low-cristobalite SiO2(101) carrying 4.9 Si-H moieties per nm², reaction Si-H* + MoOCl4 → Si-(MoOCl4·H)*, 1.63 nm² cell; HSE06-D3(BJ)//r2SCAN+rVV10 (remark: not checked against measurements); reaction energy (from the separated reactants to the adsorbed products) -0.84 eV
the reaction Ru(CH3)Cp(CO)2* → Ru(cyclo[CCHCHCHCH])(CH3)(CO)2* + H* on Ru(0001); optB88-vdW//rev-vdW-DF2 (remark: this method puts whole depositions too far uphill); reaction energy (each species adsorbed separately) -1.38 eV
otherwise H-terminated Si(001)-(2×1) with nonrebonded SB steps, reaction SiH2CH3* + H* → SiH2* + CH4(g) (elimination from an adsorbed fragment; the group's CH3 leaves with the other site's H) at two neighbouring atoms of a step's edge (Si-SiH2CH3 and Si-H), 4.73 nm² cell; HSE06-D3(BJ)//r2SCAN+rVV10 (remark: not checked against measurements; the path's product lies well above the lowest); reaction energy (to the separated products) 2.20 eV; reaction energy (to the adsorbed products, before desorption) 2.07 eV; desorption energy of the gaseous product 0.13 eV
clean Cu(111) surface, reaction C4H4N* + H2O → pyrrole + OH* at a full inhibitor layer of pyrrole (bound by pyrrole → C4H4N* + ½ H2; 4.0 per nm²), 1.48 nm² cell; RPBE//r2SCAN+rVV10 (remark: r2SCAN+rVV10 missed its lab check on layers' densities and losses; other bonds change too); reaction energy (from the separated reactants to the separated products) -0.41 eV; desorption energy of the gaseous product -0.68 eV
CH3C(O)CHC(CH2)O(a) → CH2C(O)CHC(CH2)O(a) + H(a) on the Mo(321) facet; r2SCAN+rVV10//rev-vdW-DF2 (remark: not checked against measurements); reaction energy (each species adsorbed separately) -0.45 eV
*WOF4 + *Si → *WOF3 + *SiF on W(110); optB88-vdW//rev-vdW-DF2 (remark: this method puts whole depositions too far uphill); reaction energy (each species adsorbed separately) -1.06 eV
otherwise H-covered Si(001)-2×1, with its top layer of Ge, reaction Cl* + H* → HCl(g) (recombinative desorption) with one atom from each of two neighbouring top atoms that aren't dimerised (GeH-Cl and GeH-H), 2.36 nm² cell; RPBE//r2SCAN+rVV10 (remark: not checked against measurements); reaction energy (to the separated products) -0.01 eV
the reaction TiNF* → TiN* + F* on N/Ti-terminated TiN(100); r2SCAN+rVV10//rev-vdW-DF2 (remark: this method puts whole depositions too far uphill); reaction energy (each species adsorbed separately) 1.05 eV
otherwise unpassivated Ge(001)-(2×1), reaction H* + H* → H2(g) (recombinative desorption) at the two atoms of one dimer (Ge-H and Ge-H), 2.56 nm² cell; rev-vdW-DF2//r2SCAN+rVV10 (remark: not checked against measurements; other bonds change too; the surface rearranged as it relaxed); reaction energy (to the separated products) 0.82 eV; reaction energy (to the adsorbed products, before desorption) 0.76 eV; desorption energy of the gaseous product 0.06 eV
RuH(PF3)3(a) → RuH(PF3)2(a) + PF3(a) on the (110) face of CsCl-prototype RuSi terminated by both Ru and Si; optB88-vdW//rev-vdW-DF2 (remark: this method puts whole depositions too far uphill); reaction energy (each species adsorbed separately) -0.04 eV
reaction Rh(EtCp)(chd)* + O* → Rh(cyclo[CH2CHCHCHCHCH])(EtCp)* + OH* on Rh(211), chd: 1,3-cyclohexadiene; RPBE//rev-vdW-DF2 (remark: this method puts whole depositions too far uphill; a bond is so stretched that an adsorbate may be little more than its pieces); reaction energy (each species adsorbed separately) -1.89 eV
*Ti(C2H5)F3 → *Ti(C2H4)F3 + *H on Al3Ti(110) (Al-terminated); RPBE//rev-vdW-DF2 (remark: this method puts whole depositions too far uphill); reaction energy (each species adsorbed separately) 0.60 eV
elementary step TiF4* + SiH3* → TiF3* + SiH3F* on Si-terminated C54-TiSi2(111); r2SCAN+rVV10//rev-vdW-DF2 (remark: this method puts whole depositions too far uphill); reaction energy (each species adsorbed separately) -0.26 eV
the reaction CHOH* → COH* + H* on Si-terminated tetragonal MoSi2(112); rev-vdW-DF2 (remark: not checked against measurements; the surface itself rearranges); reaction energy (each species adsorbed separately) -0.01 eV
reaction Al(acac)(CH3)* → Al(acac)* + CH3* on Al-terminated θ-CuAl2(001) precovered with 10.9 O per nm², 1.46 nm² cell, acac: acetylacetonate; RPBE//rev-vdW-DF2 (remark: this method puts whole depositions too far uphill; the surface itself rearranges; the layer rearranges into a lower form than its reference; an adsorbed state may be short-lived; the layer has a lower arrangement that the search missed; may include a further rebuilding of the surface); reaction energy (each species adsorbed separately) -0.38 eV
Co(0001) clean surface, reaction MoCl4* → MoCl3* + Cl* (further dissociation; following MoCl5 → MoCl4* + Cl*; the grafted Mo is bonded to seven Co of the surface), 0.84 nm² cell; r2SCAN+rVV10 (remark: not checked against measurements); reaction energy 0.23 eV